First-principles data

1. formation of [Ni(C2H2N3)(H2O)5]⁺ from [Ni(H2O)6]²⁺ and C2H2N3⁻ with release of H2O in aqueous solution, ligand, in any protonation state: 1,2,4-triazole: PBE0-D3(BJ)/SMD//B3LYP-D4 with 12 explicit outer waters (remark: the same calculation in ωB97M-V/SMD missed its lab check; the method's mean absolute error on like measurements is 2.2 log units) common logarithm of the equilibrium binding constant at 25 °C 9.2
2. tetragonal polymorph of HfO2 (P42/nmc) with 3.12% of its cation sites taken by Ca and 6.25% by Nb, zero stress, one Hf29Nb2CaO64 special quasirandom structure (SQS): r²SCAN (remark: the same calculation in r2SCAN+rVV10 missed its lab check; the tetragonal cell is distorted, and is tetragonal only on average) average low-frequency dielectric constant at constant strain 29.8, smallest principal static relative permittivity, strain-clamped 22.3, middle eigenvalue of the static dielectric tensor at fixed strain 32.5, largest principal static εr at constant strain 34.6
3. a-Al2O3 (7.2 OH/nm²), full inhibitor layer of butyl(dimethylamino)dimethylsilane (bound by SiMe2(nBu)(NMe2) + H* → SiC6H15* + C2H7N), lateral cell area 1.11 nm², 2.7 molecules per square nanometre: r2SCAN+rVV10 (remark: this method missed its lab check on layers' densities and losses; one patch of a glass that a learned potential made; the slab has a lower form) average energy change of the reaction per molecule -1.20 eV, re-adsorption reaction energy of the least strongly bound molecule -1.18 eV
4. gaseous RuF3, name: ruthenium trifluoride: PBE0-D3(BJ)//ωB97X-D3(BJ) (remark: not checked against measurements; a ground state's spin is unsure) adiabatic ionization potential 10.60 eV
5. zinc blende AlN with B on 8.33% of the cation sites and Lu on 8.33% of the cation sites, stress-free, one quasi-random Al40B4Lu4N48 cell: r2SCAN+rVV10 mean qB(Al) 2.49 e, mean qB(Lu) 1.90 e, mean qB(B) 2.16 e, mean qB(N) -2.41 e
6. amorphous-phase InGaZnO4, Ga atom (bonded to 4 O; 3.95 Å from the defect) at an O vacancy (charge 0; the missing O was bonded to 2 In and 1 Ga; nearest metals Ga at 1.7 Å, In at 1.9 Å, In at 2.7 Å, In at 3.5 Å and In at 3.6 Å): HSE06 on r2SCAN geometries (remark: such values missed their lab check; a learned potential made the glass) C_Q(⁷¹Ga) -12.7 MHz
7. gaseous Mo(OAc)2, name: bis(acetato)molybdenum: ωB97M-V without VV10//ωB97X-D3(BJ) (remark: not checked against measurements) electronic contribution to the mean static polarizability 14.4 Å3
8. isolated neutral Cu–Ag atom pair, lowest electronic state found, classical scattering, repulsive part of the potential, vs. center-of-mass energy: scalar-relativistic Hartree-Fock (remark: not checked against measurements) σm at 100 eV 4.31 Å², σm at 300 eV 2.68 Å², σm at 1000 eV 1.45 Å², σm at 3000 eV 0.788 Å²